compound & symmetry & functional & remark & computed band gap [eV] \\
\hline
Ca$_{2}$SiB$_{2}$O$_{7}$ & P2$_{1}$/c & DFT (r2SCAN) & - & 6.42 \\
LiSmO2 & Pnma & hybrid DFT (HSE06) & 4f levels left out & 4.12 \\
AgK$_{2}$AsSe$_{4}$ & I-42m & hybrid DFT (HSE06) & - & 1.47 \\
lithium metatitanate & Cmc2$_{1}$ & r2SCAN+U & - & 4.63 \\
InLiH$_{4}$ & I-4 & hybrid DFT (HSE06) & - & 5.74 \\
Bi$_{2}$Ge$_{2}$Po$_{2}$Te$_{3}$ & P3m1 & hybrid DFT (HSE06) & - & 0.53 \\
SnLiF$_{3}$ & P6$_{3}$mc & DD-r2SCANH with spin-orbit coupling & - & 7.17 \\
Re$_{2}$P & Pnma & DFT (PBE) & - & 0.00 \\